Calculated properties

[GGA-PBE] β-Ga2O3, F substituting for O (F_O) (site 3 of 3), substituted fraction x = 1/18 (remark: doubtful: it includes the strain energy of another functional's geometry): energy of substitution = 0.4 eV